DFT results

Cd3H4O5 in P-3m1
functional: GW (G0W0 from PBE)
calculated smallest direct gap: 1.906 eV

V2Nb2BaO11 in R-3m, no. 166
functional: r²SCAN
largest spin moment on one atom: 0.000 μB

Si5Ge2CSn2 in Imm2, no. 44
functional: GGA-PBE
density of states at the Fermi level: 0.124 states/eV per atom

MoBr6 in Im-3m, no. 229
functional: r²SCAN+rVV10
volume: 40.5 Å³ per atom

half-Heusler BiCoZr, uniaxial strain ε = +0.75% along [110]
functional: GGA-PBEsol
volume: 19.3 Å³ per atom

PtTiSi in F-43m, no. 216, -2.4% equibiaxial strain in (001), other strain components zero
functional: PW91
energy relative to the unstrained cell: 24.83 meV/atom
mean in-plane stress, positive in tension: -9.687 GPa

Ta3MnLi2O8 in R3m, no. 160
functional: MACE-MPA-0 (machine-learned potential)
remark: without LO-TO splitting
highest zone-center phonon frequency: 705 cm⁻¹

Zr2LuNaO6 in Fm-3m, no. 225
functional: MACE-MPA-0 (machine-learned potential)
remark: without LO-TO splitting
highest zone-center phonon frequency: 880 cm⁻¹